Simulation summary

Calculations on the elementary step Mo(OH)Cl<sub>4</sub>* + * → MoCl<sub>4</sub>* + OH* on Mo(111) with optB88-vdW//rev-vdW-DF2 (remark: the same calculation in rev-vdW-DF2 missed its lab check; the path may rise further; only an estimate, as no saddle converged; further bonds break past the saddle) yield an E<sub>a</sub> from the adsorbed reactant of 0.01 eV.
With r2SCAN+rVV10//rev-vdW-DF2, we obtain for the elementary step SiH<sub>3</sub>* → SiH<sub>2</sub>* + H* on the Si-terminated (011) surface of MnP-type RhSi (axes b < a < c) (remark: the same calculation in rev-vdW-DF2 missed its lab check) an E<sub>a</sub> from the adsorbed reactant of 0.19 eV.
With optB88-vdW//rev-vdW-DF2, we obtain for the reaction BBB* → B2* + B* on Si-terminated PtSi(011) (axes b < a < c) (remark: the same calculation in rev-vdW-DF2 missed its lab check; the surface itself rearranges) an E<sub>a</sub> from the adsorbed reactant of 1.20 eV.
With r2SCAN+rVV10//rev-vdW-DF2, we obtain for AlH(N(CH<sub>3</sub>)<sub>3</sub>)(ads) → AlH(ads) + N(CH<sub>3</sub>)<sub>3</sub>(ads) on CoAl(110) (Al/Co-terminated) (remark: the same calculation in rev-vdW-DF2 missed its lab check; the slab's lower magnetic state isn't used; further bonds break past the saddle) an E<sub>a</sub> from the adsorbed reactant of 1.52 eV.
Calculations on cyclo[C(C(CH<sub>3</sub>)<sub>2</sub>)CHCHC(CH<sub>2</sub>)CHCH](ads) → cyclo[C(C(CH<sub>2</sub>)(CH<sub>3</sub>))CHCHC(CH<sub>2</sub>)CHCH](ads) + H(ads) on Ru(0001) with rev-vdW-DF2 (remark: this method missed its lab check) yield an E<sub>a</sub> from the adsorbed reactant of 0.49 eV and an apparent activation barrier, referenced to the gas-phase reactant of -3.98 eV.
With r2SCAN+rVV10//rev-vdW-DF2, we obtain for the reaction TiCp2* → Ti(Cp)* + (Cp)* on Al-terminated Al3Ti(110) (remark: the same calculation in rev-vdW-DF2 missed its lab check; a bond is so stretched that an adsorbate may be little more than its pieces) an E<sub>a</sub> from the adsorbed reactant of 0.03 eV.
With r2SCAN+rVV10//rev-vdW-DF2, we obtain for the reaction CH3CHCH* → CH3CCH* + H* on Rh(211) (remark: the same calculation in rev-vdW-DF2 missed its lab check; the slab's lower magnetic state isn't used) an E<sub>a</sub> from the adsorbed reactant of 0.26 eV.
Calculations on CHC(a) → C2(a) + H(a) on NiSi(111)-Ni/Si with r2SCAN+rVV10//rev-vdW-DF2 (remark: the same calculation in rev-vdW-DF2 missed its lab check; the surface itself rearranges) yield an E<sub>a</sub> from the adsorbed reactant of 0.91 eV.
Calculations on the splitting of adsorbed CH<sub>4</sub> into adsorbed CH<sub>3</sub> and one hydrogen adatom on the silicon-terminated (10-11) plane of hexagonal MoSi<sub>2</sub> with rev-vdW-DF2 (remark: this method missed its lab check) yield an E<sub>a</sub> from the adsorbed reactant of 1.45 eV and an apparent activation barrier, referenced to the gas-phase reactant of 1.29 eV.
Calculations on the reaction Mo(CH3C(CH2)(CH3)N)* → Mo* + CH3C(CH2)(CH3)N* on Si-terminated Mo5Si3(110) with RPBE//rev-vdW-DF2 yield an E<sub>a</sub> from the adsorbed reactant of 0.96 eV.
Calculations on N<sub>2</sub>O* → NO* + N* on Ir(111) with optB88-vdW//rev-vdW-DF2 (remark: the same calculation in rev-vdW-DF2 missed its lab check) yield an E<sub>a</sub> from the adsorbed reactant of 0.37 eV and an apparent activation barrier, referenced to the gas-phase reactant of -0.22 eV.
With r2SCAN+rVV10//rev-vdW-DF2, we obtain for the elementary step CHNH<sub>2</sub>* + * → NH<sub>2</sub>* + CH* on Cu(111) (remark: the same calculation in rev-vdW-DF2 missed its lab check) an E<sub>a</sub> from the adsorbed reactant of 1.21 eV.